Simulation summary

Within rev-vdW-DF2, orthorhombic lutetium oxide bromide (Pmmn, No. 59) (with the lattice vectors of ScOBr) is found to have a conduction-band effective mass of 0.87 m₀.